Computed values

With r2SCAN meta-GGA, we obtain for Sr$_{3}$CuAg$_{2}$As$_{3}$ (R32, #155) (at 6 GPa) a density of electronic states g(E) within roughly 0.2 eV on either side of the Fermi level of 0.132 states/eV per atom.